Simulation summary

| crystal | symmetry | case | method | remark | atomic p spin population ρp (PAW sphere) [electrons] |
|---|---|---|---|---|---|
| α-quartz silicon(IV) oxide | - | P replacing Si adjacent to a H interstitial (P_Si–H_i), charge -1, spin 1/2, about C1 symmetry, nucleus: O with 1 Si at 1.59 Å and 1 P at 1.73 Å, 1.73 Å from the atom with the most spin | HSE06 hybrid DFT | this charge is never the stable one | 0.065 |
| α-aluminum(III) oxide | - | F replacing O (FO), charge 0, spin 1/2, about C2 symmetry, nucleus: O with 4 Al at 1.86 to 1.99 Å, 1.89 Å from the atom with the most spin, mean of 2 alike | HSE06 hybrid DFT | this charge is never the stable one | 0.007 |
| monoclinic HfO2 | P21/c | In on Hf's site next to a vacancy of O, charge +2, spin 1/2, on the O site with 3 Hf at a mean 2.08 Å, about C1 symmetry, nucleus: O with 2 Hf at 2.19 to 2.27 Å, 1 In at 2.20 Å and 1 O at 2.50 Å, with the most spin | HSE06 hybrid DFT | - | 0.635 |
| monoclinic zirconium(IV) oxide | - | N replacing O (NO), charge +2, spin 1/2, on the O site with 3 Zr at a mean 2.09 Å, about C1 symmetry, nucleus: N with 1 O at 1.38 Å and 2 Zr at 2.15 to 2.26 Å, part of the defect and with the most spin | HSE06 hybrid DFT | - | 0.517 |